DFT results

formula, space group, case, method, result
Ra3Ir2O9, R-3c, -, r2SCAN, bulk modulus K 72 GPa
Sc3ZrO, "P4/mmm, no. 123", (112) surface, r2SCAN, surface energy per unit area 1.34 J m-2
InSe3, "P1, no. 1", -, r²SCAN+rVV10, bulk modulus K 20 GPa
La3IrO7, "Cmcm, no. 63", -, HSE06, computed minimum direct band gap 1.38 eV
Lu2CoGe6, Amm2, -, r2SCAN, magnetic moment 0.00 μB per atom
RbSb2Se4, "P-1, no. 2", (110) surface, r²SCAN+rVV10, surface energy per unit area 0.31 J m-2
CaRhSi2, "Cmcm, no. 63", -, r2SCAN, highest Γ-point phonon frequency without LO–TO splitting 430 cm^-1; lowest optical phonon frequency 32 cm^-1; frequency of Ca vibrating in phase with its periodic images 177.3 cm^-1
Mg2MnWO6, "R3, no. 146", -, an independent-particle absorption spectrum (r²SCAN+U), photovoltaic efficiency limit for an absorber thickness of 100 nm 10.0 %